Q: What does DFT (r2SCAN) give for AlNbN2 [P6_3/mmc, #194]?
A: The V/N is 9.4 Å3/atom.

Q: What does r2SCAN+U+rVV10 give for NbV2Cl7 [C2/m]?
A: The calculated band-gap energy is 0.81 eV.

Q: What does r2SCAN+U give for NaFe2OF5 [Pmc2_1, #26]?
A: The V/N is 12.3 Å3/atom.

Q: What does DFT (r2SCAN) give for PrAcN2 [Pna2_1, #33]?
A: The mass density is 7.15 g cm⁻³ and the formation energy with respect to competing phases is 35 meV atom⁻¹.

Task: estimate the hybrid DFT (HSE06) result for Rb2PtS2 [Immm, #71].
Answer: calculated band-gap energy 2.41 eV

Q: What does DFT-PBE give for Cs2Te [I4_1/amd, #141]?
A: The magnetic moment is 0.00 μ_B/atom.

Task: estimate the an optimally tuned hybrid (PBE-based, with a spin-orbit correction) result for α-BiB3O6 [C2].
Answer: calculated band gap indirectness (E_dir − E_g) from the optimally tuned hybrid 0.26 eV

Task: estimate the r2SCAN, of the electrons alone, at long wavelengths result for MgBeSi2N4 [Pc].
Answer: refraction index 2.047 and refractive index anisotropy (Δn) 0.019

Task: estimate the DFT (r2SCAN) result for Yb2Al3Sn3 [Cmmm].
Answer: V/N 21.9 Å3/atom

Q: What does DFT (r2SCAN) give for LuIr4B4 [P4_2/n, #86]?
A: The magnetic moment is 0.00 μ_B/atom.

Q: What does optB86b-vdW give for HSi2O3Cl [R3m, #160]?
A: The V/N is 17.1 Å3/atom.

Q: What does r2SCAN+U give for Al3Cr5O12 [R3, #146]?
A: The V/N is 9.3 Å3/atom.